Calculated properties

Ge2C3 in R-3m, at 4.5 GPa
functional: rVV10
change in volume: -4.218 %

cubic Ca₃NSb in Pm-3m, -1% uniaxial strain parallel to [110]
functional: PET-OMat-S (machine-learned potential)
energy relative to the unstrained cell: 0.855 meV/atom
uniaxial stress, positive in tension: -1.199 GPa